formula; space group; case; functional; remark; result
CuPt5Co4(1 1 0) surface; #123; 7.6 Å slab; HSE06; -; calculated band gap 0.00 eV
Cu2UAs2; #164; -; PBEsol+D3(BJ); -; "density of states within about 0.4 eV of the Fermi level 1.027 states/eV per atom; spin polarisation near the Fermi level 91.07 %; largest spin moment on one atom 1.830 μB"
Al4GaAs2Sb3(0 1 0) surface; #8; 6.3 Å slab; HISS+SOC; -; calculated band gap 0.84 eV
ZnAg2La; #166; -; optPBE-vdW; doubtful: it includes the strain energy of another functional's geometry; formation energy -0.25 eV/atom
Ni3CuIrTa; #160; -; r2SCAN; -; "density of states within about 0.4 eV of the Fermi level 0.892 states/eV per atom; energy of mixing from TaIrCu4 and TaIrNi4 in the F-43m structure 13.70 meV/atom"
Cu2FeMnTe4; #111; -; N12; not the ground state; net magnetic moment 0.56 μB/atom
YGe(0 0 1) surface; #141; 16.0 Å slab; MVS; -; work function 2.34 eV
PtLa(1 1 0) surface; #225; 4.2 Å slab; HSE06; doubtful: it includes the strain energy of another functional's geometry; surface energy 0.93 J/m2
Mo8Ti(1 1 0) surface; #139; 13.3 Å slab; rev-vdW-DF2; -; work function 4.94 eV
FeAgI4; #82; -; PBEsol; not the ground state; formation energy -0.35 eV/atom
AlZnPS; -; film, in (11-20) orientation,, film thickness ~13 Å, plane indexed on the ordered lattice, N replacing the outermost P atoms; sX-LDA; -; ionization energy 5.91 eV
Pt2LaGe; #63; -; HSE06; -; density of states within about 0.2 eV of the Fermi level 0.522 states/eV per atom